DFT results

| compound | system | theory | remark | result |
|---|---|---|---|---|
| pristine am-InGaZnO4 surface | surface In atom (bonded to 6 O; 3.7 Å below the adsorbate-free surface's top heavy atom) beside reacted InEt3 (split into C4H10In (on O) and C2H5 (on In)), surface coverage 0.86 nm⁻² | PBEsol ΔSCF on r2SCAN+rVV10 geometries | its lab check passed, but had no case like this; one small patch, and a learned potential made the glass; other products may be lower | In 3d5/2 BE shift from the substrate signal 0.03 eV |
| bare InP(110) | surface In atom (bonded to 3 P, and to Cl of the adsorbate; 0.4 Å below the adsorbate-free surface's top heavy atom; one of 2 alike) beside intact adsorbed HfCl4, coverage 0.68 per nm² | HSE06 ΔSCF on r2SCAN+rVV10 geometries | its lab check passed, but had no case like this | In 3d5/2 BE shift from the substrate signal 0.07 eV |
| bare bixbyite In2O3(111) | surface In atom (bonded to 5 O, and to Cl of the adsorbate; 1.0 Å below the adsorbate-free surface's top heavy atom; one of 2 alike) beside the adsorbed product of the step HfCl4 → HfCl3* + Cl*, coverage 0.56 per nm² | r2SCAN ΔSCF on r2SCAN+rVV10 geometries | its lab check passed, but had no case like this; the product may have lower forms | In 3d5/2 BE shift from the substrate signal 0.10 eV; In 3d5/2 XPS shift due to initial-state effects, measured from the substrate's own peak 0.04 eV; final-state component of the In 3d5/2 CLS (referenced to the substrate line) 0.06 eV |
| a-SiO2 functionalized with OH at 4.1 groups/nm² | In atom (bonded to 3 O of the surface) of the adsorbed product of the step O-H* + (O)2InMe* → (O)3In* + CH4 (earlier: InMe3 binds at O-H and loses Me as CH4, then the grafted group loses Me as CH4 to another O-H), surface coverage 0.69 nm⁻² | r2SCAN ΔSCF on r2SCAN+rVV10 geometries | not checked against measurements; one small patch, and a learned potential made the glass; the surface is metastable, as it has a lower form; the product may have lower forms | In 3d5/2 core-level shift vs. In bonded to 3 C in gas-phase TMIn 1.80 eV; initial-state part of the In 3d5/2 shift (relative to In bonded to 3 C in gaseous InMe3) 2.21 eV; final-state (screening) part of the In 3d5/2 shift (relative to In bonded to 3 C in gaseous InMe3) -0.41 eV |